Computed values

Compound; Space group; Method; Result
VCrFe6; Pm-3; DFT (r2SCAN); "average QTAIM atomic volume of V 10.5 Å³; average QTAIM atomic volume of Cr 11.4 Å³; average QTAIM atomic volume of Fe 12.6 Å³"
YCu2GaAl; P4/nmm; DFT (r2SCAN); DOS(EF) 0.47 per eV per atom